First-principles data

According to r2SCAN+rVV10, GeSnS2Te2 (P-3m1, #164) has an optical reflectivity at a wavelength of 589 nm of 44.73 %, a refractive index at 589 nm of 2.993, an extinction coefficient at 589 nm of 2.391, a refractive index at 193 nm of 1.343 and an extinction coefficient at 193 nm of 2.484.
According to DFT (r2SCAN), Ni2In intermetallic (Cmcm, #63) has an optical reflectivity at a wavelength of 589 nm of 55.93 %, a refractive index at 589 nm of 1.852, an extinction coefficient at 589 nm of 2.945, a refractive index at 193 nm of 1.381 and an extinction coefficient at 193 nm of 2.275.
At the rMGGAC level, tantalum phosphide (TaP) (I4_1md, #109) (+1.5% isotropic strain within the (100) plane) shows an optical reflectivity at a wavelength of 589 nm of 45.76 %, a refractive index at 589 nm of 3.845, an extinction coefficient at 589 nm of 2.209, a refractive index at 193 nm of 2.447 and an extinction coefficient at 193 nm of 2.387.
At the DFT (r2SCAN) level, lanthanum copper oxide (LaCuO3) (R-3c, #167) (-3% [0001] uniaxial strain, lateral dimensions fixed) shows an optical reflectivity at a wavelength of 589 nm of 43.83 %, a refractive index at 589 nm of 1.217, an extinction coefficient at 589 nm of 1.937, a refractive index at 193 nm of 2.281 and an extinction coefficient at 193 nm of 1.056.
At the DFT (r2SCAN) level, ZrMo2CrN4 (P3m1) shows an optical reflectivity at a wavelength of 589 nm of 59.83 %, a refractive index at 589 nm of 2.520, an extinction coefficient at 589 nm of 3.565, a refractive index at 193 nm of 2.389 and an extinction coefficient at 193 nm of 1.773.
According to DFT-PBEsol, titanium niobium molybdenum oxide (TiNb2MoO6) (R3, #146) (in the TiV2MoO6 lattice) has an optical reflectivity at a wavelength of 589 nm of 46.01 %, a refractive index at 589 nm of 3.009, an extinction coefficient at 589 nm of 2.494, a refractive index at 193 nm of 2.000 and an extinction coefficient at 193 nm of 0.994.
According to G0W0+BSE, Cd2BiSbO6 (R-3, #148) has an optical reflectivity at a wavelength of 589 nm of 17.44 % and a refractive index at 589 nm of 2.434.
According to DFT (r2SCAN), TaW2Al6 intermetallic (C222, #21) has an optical reflectivity at a wavelength of 589 nm of 49.09 %, a refractive index at 589 nm of 2.692, an extinction coefficient at 589 nm of 2.743, a refractive index at 193 nm of 2.248 and an extinction coefficient at 193 nm of 3.207.
According to OFR2, TaCu5 intermetallic (P4/mmm, #123) has an optical reflectivity at a wavelength of 589 nm of 71.52 %, a refractive index at 589 nm of 1.580, an extinction coefficient at 589 nm of 3.941, a refractive index at 193 nm of 1.401 and an extinction coefficient at 193 nm of 2.156.
At the DFT-PBEsol level, Hg8S3O2SeTe2 (Pmm2) shows an optical reflectivity at a wavelength of 589 nm of 29.12 %, a refractive index at 589 nm of 2.813, a refractive index at 193 nm of 1.594 and an extinction coefficient at 193 nm of 1.680.
At the DFT-PBEsol level, rhombohedral AgBiSe2 (R-3m) (at 1.5 GPa) shows an optical reflectivity at a wavelength of 589 nm of 68.92 %, a refractive index at 589 nm of 5.995, an extinction coefficient at 589 nm of 5.312, a refractive index at 193 nm of 1.132, an extinction coefficient at 193 nm of 1.460 and a threshold energy for strong absorption (10 per micrometer) of 1.247 eV.
At the DFT (r2SCAN) level, Ti3Ru (Pm-3n) shows an optical reflectivity at a wavelength of 589 nm of 67.78 %, a refractive index at 589 nm of 3.119, an extinction coefficient at 589 nm of 4.664, a refractive index at 193 nm of 0.970 and an extinction coefficient at 193 nm of 2.612.